Calculated properties

Compound  Space group  System  Functional  Remark  Result  experimental value
copper indium selenide  I-42m  at a temperature of 300 K  r2SCAN+rVV10  -  lattice thermal conductivity (kL) 2.1 W/(m·K); monoisotopic lattice thermal conductivity 2.1 W/(m·K); lattice thermal conductivity at a crystallite size of 100 nm 1.6 W/(m·K); thermal diffusivity α (lattice only) 1.4 mm²/s; CV per unit volume 1.54 MJ/(m³ K); heat-capacity-weighted anharmonic linewidth (% of frequency) 4.1  CuInSe2 (I-42d): thermal conductivity 0.086 W/(cm K) (273 K)
pyrite-type copper ditelluride  -  -  r2SCAN meta-GGA  -  shortest Cu–Te distance 2.76 Å  -
rhombohedral arsenic(III) telluride  -  -  r2SCAN+rVV10  In frozen waves, with the same functional and other k-points, the mode nearest to the one at 15 cm⁻¹ lies at 22i, so that frequency is doubtful  relative change in cell parameter a (%) for a relative volume change of 1% 0.12; Δc/c (%) per 1% ΔV/V 0.76  -
S1 Se2 Zn3  Cc  valence-band holes  r2SCAN+SOC  -  Seebeck coefficient (1e+18 cm⁻³ doping, 300 K) 510 uV/K; Seebeck coefficient (1e+19 cm⁻³ doping, 300 K) 317 uV/K; Seebeck coefficient (1e+20 cm⁻³ doping, 300 K) 147 uV/K; Seebeck coefficient (1e+21 cm⁻³ doping, 300 K) 55 uV/K  -
Ba5 Se1 Te4  Immm  -  r2SCAN and r2SCAN+rVV10  -  optical dielectric constant 5.28; lattice contribution to the static dielectric constant 6.51; refr. index 2.30; birefringence magnitude 0.003; sub-bandgap reflectance 0.155; electronic polarizability 58.6 Å³ per formula unit  -
Ba1 In1 O4 Y1  P21/c  at a temperature of 600 K  r2SCAN meta-GGA  -  frequency ω at which the normalized cumulative κL of 100 nm grains reaches 50% 49 1/cm; frequency ω at which the normalized cumulative κL of 100 nm grains reaches 90% 201 1/cm  -
ordered In0.5Al0.5N  Pmc21  -  r2SCAN meta-GGA  -  average static dielectric constant 10.1; mean energy ⟨ħω⟩ of the polar phonon modes 85 meV; average phonon energy 53 meV  -
Al18 Mg3 V2  Fd-3m  -  r2SCAN meta-GGA  -  phonon cut-off frequency ν_max 423 1/cm; centroid of the phonon DOS 241 1/cm; θD (from mean phonon frequency) 463 K; largest phonon band gap 14 1/cm; vibrational zero-point energy 44.9 meV atom⁻¹; specific heat at constant volume at 298 K 0.770 kJ/(kg K)  -
ordered Ga0.75Al0.25N  Pm  -  r2SCAN meta-GGA  -  mean force-constant self-term for Ga 307 N/m; mean force-constant self-term for Al 338 N/m; mean force-constant self-term for N 318 N/m  -
Sb1 Se3 Si1  R-3  valence-band holes  HSE06+SOC  -  highest power factor normalised by the relaxation time at 300 K 5.1 ×10¹⁰ W/(m K² s); highest power factor normalised by the relaxation time at 600 K 15 ×10¹⁰ W/(m K² s); highest power factor normalised by the relaxation time at 900 K 30 ×10¹⁰ W/(m K² s)  -
Cd1 Hg2 S3  Cmc21  conduction electrons  HSE06+SOC  -  highest power factor normalised by the relaxation time at 300 K 1.2 ×10¹⁰ W/(m K² s); highest power factor normalised by the relaxation time at 600 K 3.4 ×10¹⁰ W/(m K² s); highest power factor normalised by the relaxation time at 900 K 6.2 ×10¹⁰ W/(m K² s)  -
Bi1 Ca1 O6 Sb1  P-31c  at a temperature of 300 K  r2SCAN meta-GGA  -  lattice thermal conductivity (kL) 7.3 W/(m·K); monoisotopic lattice thermal conductivity 7.4 W/(m·K); lattice thermal conductivity at a crystallite size of 100 nm 4.6 W/(m·K); thermal diffusivity α (lattice only) 3.2 mm²/s; CV per unit volume 2.26 MJ/(m³ K); heat-capacity-weighted anharmonic linewidth (% of frequency) 1.2  -